formula; space group; method; lowest optical phonon at the zone centre (negative if imaginary) [cm⁻¹]
Cl6CsGeK; F-43m, cubic; r2SCAN; 44.80
B3N2Sb; P-4m2, tetragonal; HSE06; -179.1